DFT results

According to GGA-PBE, Li4Co3Ge (R32) has a unit cell dimension a of 7.115 Å and a c of 14.48 Å.
According to SCAN, a two-dimensional (2D) nanosheet of GeBi2Te4 (remark: doubtful) has an E_vac − E_VBM of 5.39 eV.
At the CHGNet 0.3.0 (machine-learned potential) level, AuCu3-type ScIn3 shows a B0 of 52 GPa.
At the GGA-PBE level, TlAlTi2S6 (Pmm2) (remark: doubtful: it relaxed to a cell whose proportions differ from the given one's by over 8%) shows a lowest Γ-point phonon frequency excluding acoustic modes (imaginary reported as negative) of 31.87 cm⁻¹.